Crystal & Space group & Case & Theory & Remark & Result \\
\hline
monoclinic hafnium dioxide & - & complex formed by scandium replacing hafnium and an oxygen-site vacancy, charge +1, on the O site with 3 Hf at 2.04 to 2.14 Å, atom: Sc with 6 O at 2.05 to 2.24 Å, part of the defect & HSE06 ΔSCF on r²SCAN geometries & such values missed their lab check, which had only other elements & Sc 2p BE shift referenced to the scandium-on-hafnium defect with charge -1 0.54 eV \\
4H-SiC & P63mc & Sc on Si's site next to interstitial H, 4H polytype, charge 0, on the Si site with 4 C at 1.88 to 1.89 Å, atom: Sc with 4 C at 2.10 to 2.16 Å, part of the defect & PBEsol ΔSCF on r²SCAN geometries & such values missed their lab check, which had only other elements & Sc 2p BE shift referenced to the scandium-on-silicon defect with charge -1 1.00 eV \\
aluminium nitride (AlN) & - & complex formed by germanium replacing aluminum and scandium replacing aluminum, charge -1, atom: Sc with 4 N at 1.99 to 2.14 Å, part of the defect & r²SCAN ΔSCF & such values missed their lab check, which had only other elements & Sc 2p BE shift referenced to the scandium-on-aluminum defect with charge 0 -0.98 eV; initial-state contribution to the Sc 2p core-level shift relative to substitutional Sc on the Al site in charge state 0 -0.76 eV; final-state relaxation contribution to the Sc 2p BE shift (reference: Sc on the Al sublattice at charge 0) -0.22 eV \\
cubic scandium(III) oxide & - & complex formed by aluminum replacing scandium and an oxygen-site vacancy, charge +2, on the Sc site with 6 O at 2.08 to 2.16 Å, atom: Sc with 5 O at 1.97 to 2.10 Å, 2.3 Å from the defect & r²SCAN ΔSCF & such values missed their lab check, which had only other elements & Sc 2p core-level shift relative to the same site in the perfect crystal 0.40 eV; Sc 2p core-level shift with respect to the site-averaged pristine bulk value 0.47 eV; Sc 2p initial-state CLS vs. the equivalent site in defect-free bulk 0.44 eV; core-hole screening component of the scandium 2p XPS chemical shift vs. the same crystallographic site in the defect-free crystal -0.04 eV \\
gallium(III) nitride (GaN) & - & complex formed by indium replacing gallium and scandium replacing gallium, charge 0, atom: Sc with 4 N at 2.05 to 2.07 Å, part of the defect & PBEsol ΔSCF on r²SCAN geometries & such values missed their lab check, which had only other elements & Sc 2p BE shift referenced to the scandium-on-gallium defect with charge 0 -0.06 eV \\